Simulation summary

CoAgCu$_2$ in P2, monoclinic; PW91 (remark: doubtful: it includes the strain energy of another functional's geometry); ΔH$_f$ 0.3 eV/atom
ordered ZnSe$_{0.2}$Te$_{0.8}$ in I$\bar{4}$, tetragonal; LDA (remark: doubtful: it includes the strain energy of another functional's geometry); ΔH$_f$ -0.4 eV/atom
ordered CdSe$_{0.5}$Te$_{0.5}$ in P$\bar{4}$m2, tetragonal; MACE-MPA-0+D3(BJ) (machine-learned potential); ΔH$_f$ -0.5 eV/atom
Hf$_2$Zr$_2$Cr$_3$Fe$_5$ in P6$_3$/mmc, hexagonal; PBE; ΔH$_f$ -0.2 eV/atom
Ge$_2$Si$_3$C$_3$Sn$_2$ in R3m, rhombohedral; LDA (remark: doubtful: it includes the strain energy of another functional's geometry); ΔH$_f$ 0.5 eV/atom
Zn$_2$GeP$_2$I$_2$ in C2, monoclinic; PET-OMat-S+D3(BJ) (machine-learned potential); ΔH$_f$ -0.2 eV/atom
YScInN3 in P-3m1, P-3m1 order with 0% unlike pairs; PBEsol; ΔH$_f$ -1.3 eV/atom
Pb3HfTi2O9 in Cmmm; PBE (remark: doubtful: it includes the strain energy of another functional's geometry); ΔH$_f$ -2.4 eV/atom
WNbS$_2$Te$_2$ in P$\bar{6}$m2, hexagonal; LDA (remark: doubtful: it includes the strain energy of another functional's geometry); ΔH$_f$ -0.6 eV/atom
Zr$_2$VN in P6$_3$/mmc, hexagonal; PBE (remark: doubtful: it includes the strain energy of another functional's geometry); ΔH$_f$ -0.7 eV/atom
Ti$_2$TaVO$_8$ in Cmm2, orthorhombic; PBEsol; ΔH$_f$ -2.9 eV/atom
In$_3$Ga$_2$AlAs$_6$ in P3m1, trigonal; PET-OMat-S+D3(BJ) (machine-learned potential); ΔH$_f$ -0.2 eV/atom
Hf$_3$CrMn$_2$ in Fd$\bar{3}$m, cubic; PBE; ΔH$_f$ -0.1 eV/atom
Hf2ZrNbO8 in Amm2; PBE (remark: doubtful: it includes the strain energy of another functional's geometry); ΔH$_f$ -3.1 eV/atom
LiAuTe in Fddd; PBE+D3(BJ); ΔH$_f$ -0.4 eV/atom
Ba2TiSnO6 in P4/mmm; SCAN; ΔH$_f$ -3.0 eV/atom
InB$_5$P$_6$ in Amm2, orthorhombic; vdW-DF-cx (remark: doubtful: it includes the strain energy of another functional's geometry); ΔH$_f$ 0.3 eV/atom
AgCrTe$_2$ in P$\bar{3}$m1, trigonal; PBEsol; ΔH$_f$ -0.1 eV/atom
HfZr$_2$Ge$_2$O$_{10}$ in R$\bar{3}$m, rhombohedral; MACE-MPA-0 (machine-learned potential); ΔH$_f$ -2.6 eV/atom
RuSi in Fm$\bar{3}$m, cubic; PBE; ΔH$_f$ 0.0 eV/atom; vs expt.: RuSi (phase not stated): formation enthalpy -67 kJ/mol (298 K)
GeCd$_3$Zn$_2$O$_6$ in P3m1, trigonal; MACE-MPA-0 (machine-learned potential); ΔH$_f$ -1.2 eV/atom
MgZn$_5$O$_6$ in R3, rhombohedral; PBE+D3 (remark: doubtful: it includes the strain energy of another functional's geometry); ΔH$_f$ -1.6 eV/atom
GeTi$_2$O$_6$ in C2, monoclinic; PBEsol; ΔH$_f$ -2.6 eV/atom
CsMgF3 in Pm-3m; LDA; ΔH$_f$ -3.5 eV/atom